Computed values

- corundum-type indium oxide (R-3c, #167): PBE E_f -1.50 eV/atom [experiment: formation enthalpy -925.92 kJ/mol (α, 298 K)]
- trigonal GeTiCSn (P3m1, #156): MACE-MPA-0 (machine-learned potential) (remark: doubtful: it relaxed to a cell whose proportions differ from the given one's by over 8%) atomic volume 19.0 A^3/atom
- trigonal CaBe2As2 (P-3m1, #164), under uniaxial strain of -2% in the [0001] direction: r2SCAN atomic volume 17.5 A^3/atom
- trigonal MnNbP2 (P-3m1, #164): PET-OMat-S (machine-learned potential) lowest Γ-point phonon frequency excluding acoustic modes (imaginary reported as negative) 188.6 cm^-1
- monoclinic CdZnW2O8 (P2, #3), under uniaxial strain of +3% in the [010] direction: PBEsol lattice parameter along the a axis 4.795 Å, b-axis length 6.018 Å, cell parameter along the c axis 4.965 Å, crystallographic density Dx 7.806 g cm⁻³, avg. NN distance rNN 1.893 Å, shortest Cd nearest-neighbour distance 2.194 Å
- GaAlN2 (P3m1), P3m1 order with 33% unlike pairs: PBE+D4 (remark: doubtful: it includes the strain energy of another functional's geometry) E_f -1.10 eV/atom
- trigonal W3MoSe7Te (P3m1, #156), under uniaxial strain of +3% in the [1-100] direction: GFN1-xTB (tight binding) atomic volume 19.5 A^3/atom
- CoZnOTe (R3m), +1% biaxial strain in the (0001) plane: SevenNet-l3i5 (machine-learned potential) atomic volume 16.4 A^3/atom
- Ba2ZrSnO6 (P4/mmm): vdW-DF-C09 (remark: doubtful) directionally averaged hole effective mass (harmonic mean) 1.157 m_e
- tetragonal CaSrTa2O6 (P4/mmm, #123): r2SCAN crystallographic density Dx 7.529 g cm⁻³, avg. NN distance rNN 2.166 Å, lattice parameter along the a axis 4.012 Å, cell parameter along the c axis 8.023 Å, mean distance between the calcium site and the 12 closest atoms 2.823 Å
- AlN (aluminum nitride), under uniaxial strain of +0.8% in the [0001] direction: revPBE effective mass of electrons 0.29 m_e
- tetragonal TiSi3O8 (P-4m2, #115), ε = +2% along [001], all other strain components zero: r2SCAN (remark: doubtful) directionally averaged hole effective mass (harmonic mean) 1.577 m_e
- cubic PbAl2SnO6 (Fm-3m, #225): PBEsol atomic volume 10.5 A^3/atom
- Fe2AlB2 (Cmmm), +1.6% biaxial strain in the (001) plane, other dimensions held: MACE-MPA-0 (machine-learned potential) strain energy Es 6.473 meV/atom, average of the two in-plane principal stresses (tension taken as positive) 7.064 GPa
- GeSiO4 (P63), -1.5% uniaxial strain along [0001]: PBEsol directionally averaged hole effective mass (harmonic mean) 2.104 m_e, strain energy Es 2.079 meV/atom, applied uniaxial stress (σ > 0 for tension) -2.611 GPa
- HfZrAs3Se (P4mm): PBE mean density of states in a window of roughly ±0.2 eV centred on EF 0.191 states/eV per atom
- spinel Sn2SiN4: r2SCAN calculated bandgap energy 2.04 eV
- rhombohedral ordered SnS0.2Se0.8 (R-3m, #166), +0.5% biaxial strain parallel to (0001): PBEsol strain energy Es 0.290 meV/atom, average of the two in-plane principal stresses (tension taken as positive) 0.384 GPa
- orthorhombic ordered In0.4Ga0.6As (Imm2, #44), (001)-plane biaxial strain: -2.4%, cell clamped out of plane: LDA calculated bandgap energy 0.18 eV [experiment: In0.4Ga0.6As (alloy, F-43m): band gap 0.9 eV (polycrystal, direct, n-type, extrapolated to 0 K, optical absorption)]
- hexagonal Ir11Ni (P-6m2, #187): PBE lattice parameter along the a axis 2.736 Å, cell parameter along the c axis 26.47 Å, crystallographic density Dx 21.02 g cm⁻³, avg. NN distance rNN 2.698 Å, shortest Ir nearest-neighbour distance 2.596 Å, d_max from Ir to its first coordination shell 2.744 Å
- trigonal HfSiC2 (P3m1, #156): r2SCAN (remark: without LO-TO splitting) top zone-centre optical mode 868 cm^-1
- orthorhombic HfWSiPd (Pmmm, #47), at 10 gigapascals: LDA (VWN) mean density of states in a window of roughly ±0.2 eV centred on EF 0.530 states/eV per atom
- orthorhombic LuGaPAs (Pmm2, #25), (010)-plane biaxial strain: +1.6%, cell clamped out of plane: PET-OMat-S (machine-learned potential) (remark: without LO-TO splitting) top zone-centre optical mode 288 cm^-1
- hexagonal Zr2VN (P63/mmc, #194): PBEsol atomic volume 15.5 A^3/atom